DFT results

1T-TaS$_2$ by PBE+D3(BJ) => electronic density of states near the Fermi level (within about 0.2 eV) 0.473 states/eV per atom, average Fermi velocity 5.506 10⁵ m/s
Zr3Co3Ge2Si (P-6), on the lattice of Ti3Co3Ge2Si by DFT-PBE => electronic density of states near the Fermi level (within about 0.2 eV) 0.628 states/eV per atom
Mo3CrN4 (P-3m1) by PBE+rVV10L => electronic density of states near the Fermi level (within about 0.2 eV) 0.569 states/eV per atom
orthorhombic NbHfPb$_2$O$_6$ (Pmm2, #25) by DFT-PBE => electronic density of states near the Fermi level (within about 0.2 eV) 0.360 states/eV per atom
tetragonal Ga$_2$SrLi$_2$ (I4/mmm, #139) by SCAN => electronic density of states near the Fermi level (within about 0.2 eV) 0.290 states/eV per atom
tetragonal InBSb$_2$ (P$\bar{4}$m2, #115) by WC => electronic density of states near the Fermi level (within about 0.2 eV) 0.130 states/eV per atom
B20 NiSi by DFT-r2SCAN => electronic density of states near the Fermi level (within about 0.2 eV) 0.309 states/eV per atom
full-Heusler SnNi$_2$Ti by vdW-DF-C09 => electronic density of states near the Fermi level (within about 0.2 eV) 0.657 states/eV per atom, average Fermi velocity 3.096 10⁵ m/s
tetragonal VTaSe$_5$ (I4mm, #107) by DFT-PBE => electronic density of states near the Fermi level (within about 0.2 eV) 0.700 states/eV per atom
hcp Sc (P6$_3$/mmc, #194) by DFT-PBEsol => electronic density of states near the Fermi level (within about 0.2 eV) 1.916 states/eV per atom, average Fermi velocity 2.446 10⁵ m/s, arithmetic mean of the Voigt and Reuss shear moduli 34.44 GPa, Young's modulus E in the Hill approximation 86.10 GPa, elastic modulus C$_{11}$ 107.1 GPa, elastic modulus C$_{12}$ 38.97 GPa [experiment: shear modulus 29.1 GPa (hexagonal), Young's modulus 75.2 GPa (α, hcp, 300 K), C11 99.3 GPa (α, hcp, 300 K), C12 39.7 GPa (hexagonal, single crystal, 298 K)]
orthorhombic MoIrO$_5$ (Amm2, #38), ε$_{biax}$ = -0.8% in the (001) plane by DFT-PBEsol => electronic density of states near the Fermi level (within about 0.2 eV) 0.260 states/eV per atom, average in-plane stress (tensile positive) -4.826 GPa
TiAl2 (Cmmm) by DFT-PBEsol => electronic density of states near the Fermi level (within about 0.2 eV) 0.449 states/eV per atom
Ti$_3$S$_5$Te, isolated sheet by DFT-PBE (remark: doubtful) => electronic density of states near the Fermi level (within about 0.2 eV) 0.273 states/eV per atom
T-CuLa$_2$O$_4$ (I4/mmm, #139) by DFT-r2SCAN => electronic density of states near the Fermi level (within about 0.2 eV) 0.152 states/eV per atom
Ti2NbVN4 (Pmmm), -3% biaxial strain in the (001) plane, other dimensions held by DFT-PBEsol => electronic density of states near the Fermi level (within about 0.2 eV) 0.509 states/eV per atom, strain-induced change in total energy 43.37 meV atom⁻¹, average in-plane stress (tensile positive) -25.98 GPa
ScN (Fm-3m), at 16 GPa by DFT (LDA) => electronic density of states near the Fermi level (within about 0.2 eV) 0.039 states/eV per atom
trigonal NbWS$_2$Se$_2$ (P3m1, #156) by GFN1-xTB (tight binding) => electronic density of states near the Fermi level (within about 0.2 eV) 0.770 states/eV per atom
rhombohedral Zn$_2$AuPd$_4$Zr (R$\bar{3}$m, #166), under an applied pressure of 5 GPa by DFT-PBE => electronic density of states near the Fermi level (within about 0.2 eV) 0.552 states/eV per atom
rhombohedral VMoC$_2$ (R$\bar{3}$m, #166) by AM05 => electronic density of states near the Fermi level (within about 0.2 eV) 0.555 states/eV per atom, average Fermi velocity 5.171 10⁵ m/s
tetragonal Ru$_5$Nb$_4$Ti (P4/mmm, #123), sheared by +1.8% between the [001] and [100] axes by DFT-r2SCAN => electronic density of states near the Fermi level (within about 0.2 eV) 0.976 states/eV per atom, strain-induced change in total energy 0.891 meV atom⁻¹, shear stress τ 1.013 GPa
tetragonal GePbCSn (P$\bar{4}$m2, #115) by DFT-r2SCAN => electronic density of states near the Fermi level (within about 0.2 eV) 0.214 states/eV per atom
Si2CGe (R3m) by DFT-PBE => electronic density of states near the Fermi level (within about 0.2 eV) 0.183 states/eV per atom
HfVO4 (R-3m) by DFT-PBE => electronic density of states near the Fermi level (within about 0.2 eV) 0.485 states/eV per atom, degree of spin polarisation around E$_F$ 100 %, maximum site-projected spin moment 1.050 μ_B
trigonal NiAgSb$_2$ (P$\bar{3}$m1, #164) by DFT-PBEsol => electronic density of states near the Fermi level (within about 0.2 eV) 0.378 states/eV per atom, average Fermi velocity 7.086 10⁵ m/s